Computed values

Compound; Symmetry; System; Functional; Hole mass (harmonic mean over directions) [m_e]
ordered Sn0.125Ge0.125Si0.75; #82; 1/1 superlattice; PBEsol; 0.186
Sr2La2LiCuS2Te4; C2/m; 2 + 2 superlattice; PBEsol; 0.480